{"compound": "LaNi3B", "space_group": "Imma", "system": "(010) surface, no spin", "method": "r²SCAN+rVV10", "workfunction [eV]": 4.15}